First-principles data

According to r2SCAN+rVV10, a free-standing rutile (P42/mnm) GeO₂(101) slab with 6 cation layers ((2×1) cell, 5 HF(ads)/46 Å² on each side) (remark: not checked against measurements) has a surface energy (mean of both faces, relative to the crystal and free HF at 0 K) of -0.96 J/m², an energy relative to the bulk rutile (P42/mnm) phase and free HF at 0 K of -230.8 meV per cation and an energy change from the bare film (per HF taken up, negative if favorable) of -1.748 eV.

At the r2SCAN meta-GGA level, a Zn–H defect pair (Zn(Cu)–Hᵢ) in cuprite (cuprous oxide) (charge 0, C1 but nearly Cs symmetry, local vibrational mode: the 3rd highest of 3, in a phonon gap) (remark: its lab check passed, but had no case like this; the structure may be metastable in r2SCAN; may lie within the host's longitudinal optical band) shows a harmonic wavenumber of 374 cm-1.

According to r2SCAN meta-GGA, interstitial O near the interfaces of SiO₂ on 4H-SiC(0001) and (000-1) (0.6 Å into the amorphous SiO2 from interface 2, the C face, (000-1), of 4H-SiC against SiO2, bonded to 1 C + 2 Si at charge +2, bonded to 2 Si at charge -2) (remark: one site in one model; its depth differs with its charge; the same calculation in HSE06 missed its lab check) has an effective correlation energy U (charge +1) of -1.29 eV.

At the r2SCAN+rVV10 level, the reaction O-Mn(iPr-amd)* + H2O + H2O → O-Mn(OH)* + HiPr-amd + H2O (co-reactant's ligand exchange; following O-H* + Mn(iPr-amd)2 → O-Mn(iPr-amd)* + HiPr-amd; the grafted Mn is bonded to one O and one OH of the surface; iPr-amd = N,N'-diisopropylacetamidinato) on α-cristobalite SiO₂(101) with 4.9 single Si-OH groups per nm² (1.63 nm² slab cell) (remark: not checked against measurements) shows a co-adsorption energy of both molecules before reaction (negative if bound) of -1.38 eV, a reaction energy (from the separated reactants to the separated products) of 0.68 eV, a reaction energy (from the separated reactants to the separated products, at the best site found) of 0.50 eV, a reaction energy (from the separated reactants to the adsorbed products, before desorption) of -1.49 eV and a desorption energy of both gaseous products of 2.17 eV.

According to DD-PBE0 on r2SCAN geometries, an extra Y atom in amorphous Ta2O5 (Fermi level at mid-gap) (remark: not checked against measurements; a learned potential made the glass) has a most stable charge state of 3 e.

According to ωB97M-V/SMD//B3LYP-D4, the aqueous oxidation of the Si-Si bond of Si(OH)3-Si(OH)3 (a cluster model of silicon) by peracetic acid (3 extra explicit H2O, [etchant] = 1 M, multistep oxidation pathway) (remark: this method missed its lab check; the change with temperature is unreliable) has a Gibbs energy barrier at 80 °C (largest rise from the reactants or any minimum reached first) of 100.3 kJ/mol and a log10 of the Eyring rate per bond in s⁻¹ (80 °C, 1 mol/L of etchant) of -2.0.

At the HSE06//r2SCAN+rVV10 level, H-covered 4H-SiC(11-20) (bare starting surface, 22.4 H nm⁻²) (lateral cell area of 1.07 nm²) (remark: a rebuilt layer, which a real surface needn't reach; r2SCAN+rVV10 missed its lab check on level shifts) shows a shift of the vacuum level from the unmodified surface (against the potential deep in the slab) of -0.74 eV.

According to LAK on r2SCAN geometries, an O atom (bonded to 3 Ga; 3.43 Å from the defect) at interstitial H (charge -1; as H on metal; nearest metals Ga at 1.5 Å, Ga at 2.5 Å, Ga at 2.8 Å, Ga at 3.2 Å and Ga at 3.4 Å) in amorphous-phase Ga₂O₃ (remark: such values missed their lab check; a learned potential made the glass; usually not the lowest form at this charge) has a quadrupole coupling C_Q of ¹⁷O of 5.10 MHz.

At the r2SCAN meta-GGA level, an In atom (bonded to 5 O; 3.86 Å from the defect) at interstitial H (charge +1; as a hydroxyl; nearest metals Zn at 2.4 Å, Zn at 2.4 Å, Zn at 2.6 Å, Ga at 2.8 Å and Zn at 2.8 Å) in amorphous indium gallium zinc oxide with an atomic ratio of In:Ga:Zn = 1:3:6 (remark: such values missed their lab check, which had only other elements; a learned potential made the glass; includes a lasting rearrangement of the glass) shows a quadrupole coupling C_Q of ¹¹⁵In of 317 MHz and a field-gradient asymmetry η of 0.35.

At the r2SCAN molecular dynamics level, one impact of a neutral 50 eV Xe atom on bare monoclinic HfO2(-111) (incident along the normal, aimed at a point 0.1 Å from the highest Hf atom, on a line that passes 1.69 Å from O at the top and 0.10 Å from Hf 0.9 Å below the top, slab at 0 K) (remark: one trajectory, not a mean) shows a kinetic energy of the atoms that stay (at the run's end, after 484 fs) of 13.45 eV, a gain in potential energy (at the run's end, after 484 fs) of 15.22 eV and an energy carried off by the damping that stands for the surrounding solid (at the run's end, after 484 fs) of 18.31 eV.

According to harmonic transition-state theory on optB88-vdW//rev-vdW-DF2, the reaction Ni(tmeda)Cl2* → Ni(tmeda)Cl* + Cl* on Ni/Si-terminated NiSi(111) precovered with 2.6 H per nm² (1.54 nm² cell, tmeda: tetramethylethylenediamine) (remark: the same calculation in rev-vdW-DF2 missed its lab check on clean surfaces' barriers; an adsorbed state may be short-lived; may be too fast, as any rise to the separated fragments isn't counted) has a log10 of the forward rate constant in s⁻¹ (200 °C) of 10.9, a log10 of the forward rate constant in s⁻¹ (300 °C) of 11.2 and a log10 of the forward rate constant in s⁻¹ (400 °C) of 11.4.

At the r2SCAN meta-GGA level, a Si dangling bond (backed by two Si and one Ge) with added Cl near the interface of SiO2 on Si0.5Ge0.5(001) strained to Si (0.8 angstroms inside the Si₀.₅Ge₀.₅ from interface 2) (remark: one site in one model; the site was built around H, so may be tight; a lower structure may be missing; not checked against measurements) shows a passivation reaction energy (negative if exothermic) exchanging atoms with Cl2 molecules (Fermi level at mid-gap of Si0.5Ge0.5) of -2.15 eV and a passivation reaction energy (negative if exothermic) from HCl, releasing 1/2 H2 (Fermi level at mid-gap of Si0.5Ge0.5) of -1.18 eV.